We ran DFT (r2SCAN) on VSn2S6 [P-3m1] (remark: doubtful: the average over energy may be far from the value at the Fermi level itself, and can even change the other way) and found that its density of states within about 0.2 eV of the Fermi energy is 0.284 states/eV per atom.